Calculated properties

SrHfO3/KTa0.25Nb0.75O3 on PbHfO3(001) by a dielectric-dependent hybrid + SOC → valence band offset of SrHfO3 with respect to KTa0.25Nb0.75O3 -0.748 eV, calculated band gap of SrHfO3 6.43 eV, calculated band gap of KTa0.25Nb0.75O3 2.79 eV
In0.3125Ga0.6875As0.3125Sb0.6875/Al0.4375Ga0.5625As0.125Sb0.875, strained to InAs (001) by HSE06 + SOC → valence band offset of In0.3125Ga0.6875As0.3125Sb0.6875 with respect to Al0.4375Ga0.5625As0.125Sb0.875 0.136 eV, calculated band gap of Al0.4375Ga0.5625As0.125Sb0.875 1.11 eV
AlGaN (18.75% Al)/AlGaN (56.25% Al), strained to Al0.1875Ga0.8125N (10−10) by HSE06 + SOC (remark: this method failed a lab check: barrier for holes) → valence band offset of Al0.1875Ga0.8125N with respect to Al0.5625Ga0.4375N 0.241 eV
β-Ga2O3/β-Al1.25In0.25Ga0.5O3, strained to β-AlGaO3 (001) by a dielectric-dependent hybrid + SOC (remark: this method failed a lab check: barrier for holes) → valence band offset of β-Ga2O3 with respect to β-Al1.25In0.25Ga0.5O3 0.142 eV
ZnS0.0625Te0.9375/In0.125Al0.875P0.1875Sb0.8125 on GaAs0.125Sb0.875(110) by HSE06 + SOC → valence band offset of ZnS0.0625Te0.9375 with respect to In0.125Al0.875P0.1875Sb0.8125 -0.398 eV, calculated band gap of ZnS0.0625Te0.9375 1.92 eV, calculated band gap of In0.125Al0.875P0.1875Sb0.8125 1.36 eV
PbZrO3/LaInO3, strained to LaInO3 (001) by a dielectric-dependent hybrid + SOC → valence band offset of PbZrO3 with respect to LaInO3 0.659 eV, calculated band gap of PbZrO3 3.54 eV, calculated band gap of LaInO3 4.78 eV
SrHfO3/LaScO3, strained to SrHfO3 (001) by a dielectric-dependent hybrid + SOC → valence band offset of SrHfO3 with respect to LaScO3 -0.478 eV, calculated band gap of SrHfO3 6.44 eV, calculated band gap of LaScO3 6.13 eV
KTaO3/KNbO3, strained to SrTiO3 (001) by a dielectric-dependent hybrid + SOC → valence band offset of KTaO3 with respect to KNbO3 -0.199 eV, calculated band gap of KTaO3 3.85 eV, calculated band gap of KNbO3 2.98 eV
KNb0.75Sb0.25O3/BiScO3, strained to BaTiO3 (001) by a dielectric-dependent hybrid + SOC → valence band offset of KNb0.75Sb0.25O3 with respect to BiScO3 -0.612 eV, calculated band gap of KNb0.75Sb0.25O3 3.18 eV, calculated band gap of BiScO3 3.52 eV
HgZnTe (12.5% Hg)/GaSb, strained to GaSb (110) by HSE06 + SOC → valence band offset of Hg0.125Zn0.875Te with respect to GaSb -0.617 eV, calculated band gap of Hg0.125Zn0.875Te 1.60 eV, calculated band gap of GaSb 0.593 eV
InAs/CdMgSe (75% Cd), strained to InAs (110) by HSE06 + SOC → valence band offset of InAs with respect to Cd0.75Mg0.25Se 1.01 eV, calculated band gap of InAs 0.300 eV, calculated band gap of Cd0.75Mg0.25Se 1.84 eV
InPSb (93.75% Sb)/CdMgTe (56.25% Cd), strained to MgTe (110) by HSE06 + SOC → valence band offset of InP0.0625Sb0.9375 with respect to Cd0.5625Mg0.4375Te 1.04 eV, calculated band gap of InP0.0625Sb0.9375 0.0630 eV, calculated band gap of Cd0.5625Mg0.4375Te 1.97 eV
KTa0.25Sb0.75O3/NaTaO3, strained to SrTiO3 (001) by a dielectric-dependent hybrid + SOC → valence band offset of KTa0.25Sb0.75O3 with respect to NaTaO3 -0.288 eV, calculated band gap of KTa0.25Sb0.75O3 3.58 eV, calculated band gap of NaTaO3 4.45 eV
Ge/Hg0.125Mg0.875S0.75Se0.125Te0.125, strained to In0.3125Ga0.6875As (110) by HSE06 + SOC → valence band offset of Ge with respect to Hg0.125Mg0.875S0.75Se0.125Te0.125 2.09 eV, calculated band gap of Ge 0.218 eV, calculated band gap of Hg0.125Mg0.875S0.75Se0.125Te0.125 2.60 eV
Ge/ZnS0.3125Se0.625Te0.0625, strained to GaAs (110) by HSE06 + SOC → valence band offset of Ge with respect to ZnS0.3125Se0.625Te0.0625 1.53 eV, calculated band gap of Ge 0.711 eV, calculated band gap of ZnS0.3125Se0.625Te0.0625 2.27 eV
SrSnO3/SrHfO3, strained to SrSnO3 (001) by a dielectric-dependent hybrid + SOC → valence band offset of SrSnO3 with respect to SrHfO3 -0.148 eV, calculated band gap of SrSnO3 4.28 eV, calculated band gap of SrHfO3 6.39 eV